Compound & Symmetry & Theory & Electron work function [eV] \\
\hline
CaAu3Al7 (11-23) surface & R-3c, no. 167 & r²SCAN & 4.0 \\
YMg7 (1 2 0) surface & Cmcm, no. 63 & r²SCAN & 3.4 \\